Computed values

compound & space group & system & functional & remark & result \\
\hline
Ba2PdP3 & P21/c & r2SCAN structure, axes a < b < c & r²SCAN+SOC & without dispersion, so weakly bound layers or chains may lie too far apart & ratio λ/⟨σ⟩ of mean free path to direction-averaged conductivity (constant λ) 50.0 ×10⁻¹⁶ Ω m² \\
B$_{6}$C$_{3}$Nb$_{7}$ & Cmmm & crystal structure from r2SCAN, cell edges a, c, b in order of increasing length & LAK & - & a-axis ρ₀λ figure of merit in the constant-mean-free-path approximation 19.8 ×10⁻¹⁶ Ω m²; ρλ along the b axis at constant λ 50.1 ×10⁻¹⁶ Ω m²; ρλ along the c axis at constant λ 20.6 ×10⁻¹⁶ Ω m²; ratio λ/⟨σ⟩ of mean free path to direction-averaged conductivity (constant λ) 25.2 ×10⁻¹⁶ Ω m² \\
PRuZr & Pnma & DFT-r2SCAN optimised structure, b$_{0}$ < a$_{0}$ < c$_{0}$ & r²SCAN+SOC & - & a-axis ρ₀λ figure of merit in the constant-mean-free-path approximation 21.4 ×10⁻¹⁶ Ω m²; ρλ along the b axis at constant λ 18.1 ×10⁻¹⁶ Ω m²; ρλ along the c axis at constant λ 14.5 ×10⁻¹⁶ Ω m²; ratio λ/⟨σ⟩ of mean free path to direction-averaged conductivity (constant λ) 17.6 ×10⁻¹⁶ Ω m² \\
BaNiO3-type BaSe$_{3}$Zr & - & DFT-r2SCAN optimised crystal structure & r2SCAN & without dispersion, so weakly bound layers or chains may lie too far apart; its Fermi surface is small, so slight doping could change this greatly; it has a gap, or nearly one, in some functional, so may be no metal & a-axis ρ₀λ figure of merit in the constant-mean-free-path approximation 889 ×10⁻¹⁶ Ω m²; ρλ along the c axis at constant λ 1610 ×10⁻¹⁶ Ω m²; ratio λ/⟨σ⟩ of mean free path to direction-averaged conductivity (constant λ) 1050 ×10⁻¹⁶ Ω m² \\
CsCl-type AgCd & - & - & HSE06 & not checked against measurements; the lattice has imaginary phonons at 295 K in one or more functionals & product of bulk resistivity and electron mean free path, ρ₀λ, for constant mean free path 9.17 ×10⁻¹⁶ Ω m² \\
Hg$_{3}$Sr & P6$_{3}$/mmc & DFT-r2SCAN optimised crystal structure & r²SCAN+SOC & - & a-axis ρ₀λ figure of merit in the constant-mean-free-path approximation 18.7 ×10⁻¹⁶ Ω m²; ρλ along the c axis at constant λ 16.7 ×10⁻¹⁶ Ω m²; ratio λ/⟨σ⟩ of mean free path to direction-averaged conductivity (constant λ) 18.0 ×10⁻¹⁶ Ω m² \\
TaNiB2 & Pnma & r2SCAN structure, axes b < a < c & PBEsol & - & a-axis ρ₀λ figure of merit in the constant-mean-free-path approximation 15.2 ×10⁻¹⁶ Ω m²; ρλ along the b axis at constant λ 20.7 ×10⁻¹⁶ Ω m²; ρλ along the c axis at constant λ 52.2 ×10⁻¹⁶ Ω m²; ratio λ/⟨σ⟩ of mean free path to direction-averaged conductivity (constant λ) 22.5 ×10⁻¹⁶ Ω m² \\
NbS & P-6m2 & DFT-r2SCAN optimised crystal structure & PBEsol & - & a-axis ρ₀λ figure of merit in the constant-mean-free-path approximation 9.53 ×10⁻¹⁶ Ω m²; ρλ along the c axis at constant λ 6.18 ×10⁻¹⁶ Ω m²; ratio λ/⟨σ⟩ of mean free path to direction-averaged conductivity (constant λ) 8.07 ×10⁻¹⁶ Ω m² \\
Ni2NbSn & Fm-3m & r2SCAN structure & r²SCAN+SOC & the lattice has imaginary phonons at 295 K in one or more functionals & product of bulk resistivity and electron mean free path, ρ₀λ, for constant mean free path 11.9 ×10⁻¹⁶ Ω m² \\
Ba3Al2Sn2 & Immm & r2SCAN structure, axes a < b < c & PBEsol & - & a-axis ρ₀λ figure of merit in the constant-mean-free-path approximation 26.6 ×10⁻¹⁶ Ω m²; ρλ along the b axis at constant λ 45.1 ×10⁻¹⁶ Ω m²; ρλ along the c axis at constant λ 328 ×10⁻¹⁶ Ω m²; ratio λ/⟨σ⟩ of mean free path to direction-averaged conductivity (constant λ) 47.7 ×10⁻¹⁶ Ω m² \\
MgPt5P & P4/mmm & r2SCAN structure & LAK & - & a-axis ρ₀λ figure of merit in the constant-mean-free-path approximation 15.4 ×10⁻¹⁶ Ω m²; ρλ along the c axis at constant λ 14.8 ×10⁻¹⁶ Ω m²; ratio λ/⟨σ⟩ of mean free path to direction-averaged conductivity (constant λ) 15.2 ×10⁻¹⁶ Ω m² \\
L12 AlZr$_{3}$ & - & DFT-r2SCAN optimised crystal structure & LAK & - & product of bulk resistivity and electron mean free path, ρ₀λ, for constant mean free path 14.4 ×10⁻¹⁶ Ω m² \\